Simulation summary

With r2SCAN, we obtain for Rb$_3$NpO$_4$(OH)$_2$·3H$_2$O in C2/c a distance to the next valence band of 0.00 eV.
With r2SCAN, we obtain for SbO$_2$F in C2/c a distance to the next valence band of 0.00 eV.
With r2SCAN, we obtain for Li$_2$CeS$_3$ in C2/m a distance to the next valence band of 0.00 eV.
Calculations on C$_{12}$H$_8$Br$_2$O$_2$S in C2/c with r²SCAN+rVV10 yield a distance to the next valence band of 0.00 eV.
Calculations on Cu2HgI3Br in Cm with r²SCAN+rVV10 yield a distance to the next valence band of 0.00 eV.
With r²SCAN+rVV10, we obtain for BiGaTe$_2$ in R$\bar{3}$m a distance to the next valence band of 1.16 eV.
With r²SCAN+rVV10, we obtain for Tl$_2$TeS$_3$ in Pnma a distance to the next valence band of 0.31 eV.
With r²SCAN+rVV10, we obtain for W$_3$Te$_2$Se$_4$ in P3m1 a distance to the next valence band of 0.61 eV.
Calculations on Sr$_3$SiO$_5$ in P4/ncc with r2SCAN yield a distance to the next valence band of 0.00 eV.
Calculations on Li$_2$HgO$_2$ in I4/mmm with r2SCAN yield a distance to the next valence band of 0.00 eV.
Calculations on C19H17NS in P-1 with r²SCAN+rVV10 yield a distance to the next valence band of 0.00 eV.
With r2SCAN, we obtain for Cu2CdSiSe4 in Pmn21 a distance to the next valence band of 0.04 eV.